First-principles data

Ta4NbB6 (space group Cmmm) | r2SCAN | real permittivity ε′ at 633 nm -1.5 | imaginary permittivity ε″ at 633 nm 21
NbCo (space group Cmcm) | r2SCAN | real permittivity ε′ at 633 nm 11 | imaginary permittivity ε″ at 633 nm 31
Nb6RuIr (space group Pm-3) | r2SCAN | real permittivity ε′ at 633 nm -4.5 | imaginary permittivity ε″ at 633 nm 38
ScTa2Ru2 (space group Cmcm) | r2SCAN | real permittivity ε′ at 633 nm 12 | imaginary permittivity ε″ at 633 nm 28